DFT results

[DFT (PBEsol)] LiAlTe2O8 (C2/m): static dielectric constant ε0 = 10.1
[r2SCAN meta-GGA] BeCd₂MgSe₄ (Pm): static dielectric constant ε0 = 8.9
[DFT (PBEsol)] MgCdZnS3 (Cm): static dielectric constant ε0 = 8.4
[r2SCAN meta-GGA] SnRaLi₂Se₄ (I-42m): static dielectric constant ε0 = 9.5
[DFT (PBEsol)] CaSnO3 (R-3), +2% biaxial strain in the (0001) plane: static dielectric constant ε0 = 11.7; vs experiment: unstrained CaSnO3 (Pnma): static permittivity 14 (ceramic)
[r2SCAN meta-GGA] Hf₂N₂Se (P-3m1): static dielectric constant ε0 = 23.5
[DFT (PBEsol)] Ag2CdSnBr6 (R3): static dielectric constant ε0 = 16.7
[DFT (PBEsol)] RhNbGe (F-43m) (remark: doubtful): static dielectric constant ε0 = 31.2
[r2SCAN meta-GGA] Cs2RbTlPd2S4 (Cm), +2.25% shear strain between [001] and [010]: static dielectric constant ε0 = 12.8
[r2SCAN meta-GGA] AgRbCsSb (Ama2): static dielectric constant ε0 = 10.8
[DFT (PBEsol)] ordered Mg₀.₈Zn₀.₂O (C2/m): static dielectric constant ε0 = 12.1
[r2SCAN+D3(BJ)] Sr₄BaN₂O₂ (C2/m) (remark: doubtful): static dielectric constant ε0 = 65.7
[r2SCAN meta-GGA] Hf₃Sr₂S₈ (C2/m), under 4 GPa pressure: static dielectric constant ε0 = 16.4
[DFT (PBEsol)] CdCaSi₂N₄ (I-4), constrained to the CaZnSi₂N₄ lattice: static dielectric constant ε0 = 10.9
[DFT (PBEsol)] Li₅PS (P4/mmm), -0.8% uniaxial deformation along [001]: static dielectric constant ε0 = 14.6
[r2SCAN meta-GGA] MoBa₃O₆ (C2/m), (010) biaxial strain, ε = -1%: static dielectric constant ε0 = 42.6
[r2SCAN+D3(BJ)] K2NaLiSSe (Pmm2), +0.5% biaxial strain in the (100) plane: static dielectric constant ε0 = 9.0
[r2SCAN meta-GGA] ZnN₆ (C2): static dielectric constant ε0 = 5.0
[r2SCAN meta-GGA] CdCu₂SiS₄ (Pmn2₁), under 2.5 GPa pressure: static dielectric constant ε0 = 9.0
[DFT (PBEsol)] CuYS₂ (P2/m) (remark: doubtful): static dielectric constant ε0 = 15.5
[DFT (PBEsol)] GaGeO3 (P-31m), -3.6% uniaxial strain along [11-20]: static dielectric constant ε0 = 10.0
[r2SCAN meta-GGA] Rb₂SeBr₄I₂ (C2/m): static dielectric constant ε0 = 9.2
[DFT (PBEsol)] ordered Sr₀.₅Ca₂.₅Ga₂As₄ (C2) (remark: doubtful): static dielectric constant ε0 = 23.3
[DFT (PBEsol)] MgTiF6 (C2/m): static dielectric constant ε0 = 6.3
[r2SCAN meta-GGA] θ-Al₂O₃, -1.5% strain along [010], no Poisson relaxation: static dielectric constant ε0 = 8.1; vs experiment: unstrained Al2O3 (R-3c): static permittivity 9.7 (at 10 GHz, substrate)
[r2SCAN+D3(BJ)-ATM] ScNa₃Cl₆ (R-3): static dielectric constant ε0 = 6.4